Simulation summary

Q: What does DFT (LDA) give for neutral interstitial oxygen (Oᵢ) in Sc₅AlN₆ (P3̄m1) (48 atoms/cell)?
A: The theoretical gap between filled and empty levels is 0.032 eV.

Task: estimate the SCAN result for PtPdAl (Pnma).
Answer: density of states within about 0.4 eV of the Fermi level 0.329 states/eV per atom